Computed values

MgCdZn2Te4 (Pm), -1.5% biaxial strain in the (001) plane by PBE => average electron effective mass 0.10 m_e
trigonal Zn$_6$SeTe$_5$ (No. 156) by optB88-vdW => average electron effective mass 0.11 m_e
orthorhombic ordered Ga$_{0.75}$Al$_{0.25}$N (No. 38) by revTPSS => average electron effective mass 0.18 m_e
Ga5PAs4 (Cm) by r2SCAN+D4 => average electron effective mass 0.07 m_e
monoclinic Ca4CSeI2 (No. 12) by PBE => average electron effective mass 0.53 m_e
HfTi3O8 (Pmmm) by GFN1-xTB (tight binding) (remark: doubtful) => average electron effective mass 1.49 m_e
monoclinic Cd$_2$ZnCl$_6$ (No. 12), +0.8% biaxial strain parallel to (010) by GLLB-SC => average electron effective mass 0.44 m_e
tetragonal Li$_2$ZnSnSe$_4$ (No. 82) by PBEsol => average electron effective mass 0.23 m_e
orthorhombic CdZnSSe (No. 25) by PBE => average electron effective mass 0.11 m_e
Sc$_2$Ge$_2$S$_5$, freestanding sheet by PBEsol => average electron effective mass 0.24 m_e
tetragonal ScTaO$_4$ (No. 119) by PBE => average electron effective mass 0.49 m_e
Sr2AlTaO6 (P4/mmm), +1% biaxial strain in the (001) plane by r²SCAN (remark: doubtful) => average electron effective mass 0.44 m_e